| formula | case | functional | d(Y–O) for the bond to the leaving group [Å] | internuclear separation R(Y–F) of the new bond [Å] | entering group–reaction centre–leaving group bond angle [deg] |
|---|---|---|---|---|---|
| the intermediate in the aqueous cleavage of the Y-O bond of Y(OH)2(H2O)-OSi(OH)3 (a cluster model of a silicate of Y) by HF with H3O⁺ | 3 further explicit waters, etchant at 1 mol/L, its parts already together, a path on which the metal first binds the new group; at this point: with the bond whole and a new group other than water on the metal | B3LYP-D4/C-PCM | 2.169 | 2.162 | 98 |